SrIrO3 (space group Cmcm), (011) surface by r2SCAN meta-GGA → surface energy σ 1.23 J m⁻²
Hf2Au3 intermetallic (space group I4/mmm, No. 139), (001) face by r2SCAN+rVV10 → surface energy σ 1.82 J m⁻²
perovskite sodium antimonate, (120) face by r2SCAN meta-GGA → surface energy σ 1.43 J m⁻²
Cs2Rb3KTa2O8 (space group R3, No. 146), (41-50) face by r2SCAN meta-GGA → surface energy σ 0.26 J m⁻²
potassium lutetium oxide KLuO2 (space group R-3m, No. 166), (10-14) face by r2SCAN meta-GGA → surface energy σ 0.70 J m⁻²
Mo4TcGeB2 (space group I4/mcm), (112) surface by r2SCAN meta-GGA → surface energy σ 2.62 J m⁻²
LiNbGa2 (space group P4/mmm), (111) surface by DFT (PBEsol) → surface energy σ 1.62 J m⁻²
Sc6In2O (space group Fm-3m), (110) surface by r2SCAN meta-GGA → surface energy σ 1.33 J m⁻²
cesium thulium cobalt sulfide CsTmCoS3 (space group Cmcm, No. 63), (110) face by r2SCAN+rVV10 → surface energy σ 0.67 J m⁻²
LuCu2ScS4 (space group P3m1), (01-14) surface by r2SCAN meta-GGA → surface energy σ 0.56 J m⁻²
Tl2W3Te7I6 (space group P31m), (11-22) surface by r2SCAN+rVV10 (remark: perhaps lowered by a distortion) → surface energy σ 0.15 J m⁻²
thallium metaphosphate (space group P-42_1c, No. 114), (102) face by r2SCAN meta-GGA → surface energy σ 0.14 J m⁻²